Nb3Mo3Al2 in No. 155 | DFT (r2SCAN) | resistivity times mean free path along worst axis 14.5 ×10⁻¹⁶ Ω m²
CuMg5Cl12 in C2/m | r2SCAN+U+rVV10 | magnetisation 0.030 T
CdTe in Pbca | r2SCAN + spin-orbit coupling | r2SCAN gap with the coupling 1.13 eV; vs experiment: CdTe (phase not stated): band gap = 1.5 eV (bulk crystal)
MgAg6 in No. 166 | DFT (r2SCAN) (remark: elastically unstable) | density 9.11 g/cm³
RbLiLu2O4 in Cmcm | hybrid DFT (HSE06) | computed band gap 5.28 eV
Y2ScZn6 in P6/mmm | DFT (r2SCAN) | mean Bader basin volume (Y) 16.1 Å³ | mean Bader basin volume (Sc) 12.7 Å³ | mean Bader basin volume (Zn) 21.1 Å³
BaPd6Ga12 in No. 166 | DFT (r2SCAN) | field gradient Vzz (Ba) -0.27 ×10²¹ V/m² | field gradient's asymmetry (Ba) 0.00 | quadrupole coupling size (Ba) 1.52 MHz | highest NQR line (Ba) 0.758 MHz | field gradient Vzz (Pd) 0.96 ×10²¹ V/m² | field gradient's asymmetry (Pd) 0.10
HfTiSi2 in Pmc21 | DFT (r2SCAN) | quadrupole coupling size (Ti) 4.57 MHz | highest NQR line (Ti) 0.977 MHz
Ce3(BO3)2Cl3 in No. 176 | r2SCAN+U shifted to the HSE06 gap | refractive index at 589 nm (across c) 1.86 | refractive index at 589 nm (along c) 1.83
Ta3Ir5 in No. 65 | DFT (r2SCAN) | hydrostatic bulk modulus 307 GPa
Cu2SnSiAs4 in No. 82 | DFT (r2SCAN) | wavelength (dip in reflectance) 540 nm | reflectance (dip in reflectance) 26 %
CsCdCo2Br8 in No. 148 | DFT (r2SCAN) | Curie Weiss temperature 34 K
HfZr2Cu3Al3 in Amm2 | DFT (r2SCAN) | states at the Fermi level per eV per atom of its element (Hf 5d) 0.58 | states at the Fermi level per eV per atom of its element (Zr 4d) 0.59 | states at the Fermi level per eV per atom of its element (Cu 3d) 0.098 | states at the Fermi level per eV per atom of its element (Al 3p) 0.17
C20H26CoF8N4O10 in No. 2 | r2SCAN+rVV10 | bulk modulus 18 GPa
WMoB2 in No. 38 | DFT (r2SCAN) | formation energy -0.45 eV per atom
La2Zn2Ge3 in Cmcm | DFT (r2SCAN) | absorption of a small sphere in water (400 to 700 nm) 14 μm²/μm³ | absorption of a small sphere in water (700 to 1350 nm) 5.6 μm²/μm³
Cu2Mn3O8 in No. 12 | r2SCAN+U | gap slope with pressure 0.0 meV/GPa | computed gap slope with log volume 0.01 eV | computed least direct gap slope with log volume 0.47 eV | log moment slope with log volume 0.48 | hydrostatic bulk modulus 154 GPa
Rb2LiGaSb2 in No. 72 | r2SCAN+rVV10 | electrons per atom (filled shells, Rb 4p) 6.0 | band centre from the valence band top (filled shells, Rb 4p) -12.12 eV | electrons per atom (filled shells, Ga 4s) 1.2 | band centre from the valence band top (filled shells, Ga 4s) -6.40 eV | electrons per atom (filled shells, Ga 4p) 2.0 | electrons per atom (filled shells, Sb 5s) 1.6
Ca2NiSn2 in No. 59 | DFT (r2SCAN) | field gradient Vzz (Ni) 2.45 ×10²¹ V/m² | field gradient's asymmetry (Ni) 0.54 | quadrupole coupling size (Ni) 9.60 MHz | highest NQR line (Ni) 5.03 MHz
HfTiN2 in No. 166 | DFT (r2SCAN) | elastic constant (C11) 498 GPa | elastic constant (C12) 147 GPa | elastic constant (C13) 175 GPa | elastic constant (C33) 480 GPa | elastic constant (C44) 203 GPa | elastic constant (C14) 33.7 GPa
RaCrS3 in No. 194 | DFT (r2SCAN) | nearest neighbours (Cr–S) 2.37 Å | nearest neighbours (Ra–S) 3.42 Å
YMg14Mn in No. 38 | DFT (r2SCAN) | site moments (Mn) 4.35 μB
RbNiPuSe3 in P21/m | r2SCAN+rVV10 | mean Bader charge (Rb) 0.81 e | mean Bader charge (Ni) 0.45 e | mean Bader charge (Pu) 1.76 e | mean Bader charge (Se) -1.01 e
CaLaAg4Si4 in No. 123 | DFT (r2SCAN) | electrons per atom (filled shells, La 5d) 2.3 | band centre from the Fermi level (filled shells, La 5d) -2.60 eV | electrons per atom (filled shells, La 4f) 0.2 | band centre from the Fermi level (filled shells, La 4f) -1.90 eV | electrons per atom (filled shells, Ag 4d) 9.7 | band centre from the Fermi level (filled shells, Ag 4d) -5.43 eV